DFT results

compound & space group & system & method & remark & conduction-band effective mass [m_e] & measured \\
\hline
YScSi$_2$O$_7$ & C2 & under biaxial strain of +1.2% in the (001) plane & r2SCAN meta-GGA & - & 1.98 & - \\
CsCaF$_3$ & Pm-3m & lattice parameters set to CsPbF$_3$ values & DFT (PBEsol) & - & 0.48 & - \\
β-Si$_3$N$_4$ & P6$_3$/m & ε_[0001] = -0.5%, uniaxial & DFT (PBEsol) & - & 0.50 & Si3N4 (amorphous): electron mass = 0.5 m_e (film, approximate value) \\
SnCdO2 & P4mm & - & optB88-vdW & - & 0.45 & - \\
K$_2$PtBr$_4$ & P4/mmm & under biaxial strain of +1.6% in the (001) plane & DFT (PBE) & - & 0.79 & - \\
ordered Mg$_2$Hf$_{0.5}$Ti$_{0.5}$Se$_4$ & P222$_1$ & - & PBEsol+U & - & 0.86 & - \\
cubic KPbCl$_3$ & - & - & DFT-LDA & - & 0.25 & - \\
AgCuSc$_2$S$_4$ & I-4 & - & DFT (PBEsol) & - & 0.88 & - \\
W2Mo2S7Se & Pm & -0.8% biaxial strain in the (001) plane & r2SCAN+D3(BJ) & doubtful & 0.71 & - \\
SnCdTe$_2$ & - & two-dimensional crystal & r2SCAN meta-GGA & - & 0.32 & - \\
CsCdClI$_2$ & Pmmm & under biaxial strain of -1% in the (010) plane & DFT (PBE) & doubtful & 0.43 & - \\
ordered W$_{0.25}$Mo$_{0.75}$S$_{0.75}$Te$_{1.25}$ & Cm & +3.6% [010]/[001] shear strain & r2SCAN+rVV10 & - & 0.62 & - \\
ordered Ga$_{0.5}$Al$_{0.5}$As$_{0.5}$P$_{0.5}$ & Cm & ε_[100] = +1.5%, uniaxial & DFT (PBEsol) & - & 0.36 & - \\
ordered Ge$_{0.5}$Si$_{2.5}$N$_4$ & Pm & under biaxial strain of -2% in the (001) plane & GFN1-xTB (tight binding) & - & 0.81 & - \\
ordered W$_{0.5}$Mo$_{0.5}$SSe & Cm & ε_[001] = +2.4%, uniaxial & mBJ & - & 0.75 & - \\
ordered Na$_{0.5}$Li$_{0.5}$NbO$_3$ & R3 & +0.75% [0001]/[11-20] shear strain & DFT (PBE) & - & 1.27 & - \\
15R-SiC & R3m & under biaxial strain of +1% in the (0001) plane & AM05 & - & 0.34 & unstrained SiC (15R, R3m): electron mass = 1 m_e \\
Ta$_2$VNbO$_{10}$ & Amm2 & pressure: 15 GPa & DFT (PBE) & doubtful & 1.96 & - \\
ordered Ga$_{0.125}$Al$_{0.875}$P & Pm & +2% strain along [010], no Poisson relaxation & DFT (PBEsol) & - & 0.32 & - \\
ordered Ga$_{0.75}$Al$_{0.25}$N & Pm & pressure: 4 GPa & DFT (PBEsol) & - & 0.22 & - \\
Cd2Zn6S7Se & Cm & +1.5% biaxial strain in the (010) plane, other dimensions held & DFT (PBEsol) & - & 0.14 & - \\
KPb2Br5 & I4/mcm & - & r2SCAN meta-GGA & doubtful & 0.49 & - \\
ordered MoS$_{1.5}$Se$_{0.5}$ & - & two-dimensional crystal, uniaxial ε = +1.5% along the shortest lattice translation & DFT (PBEsol) & - & 0.48 & - \\
ordered W$_{0.5}$Mo$_{0.5}$S$_{1.5}$Se$_{0.5}$ & - & two-dimensional crystal, -0.8% in-plane uniaxial strain perpendicular to the shortest lattice vector & GLLB-SC & - & 0.39 & - \\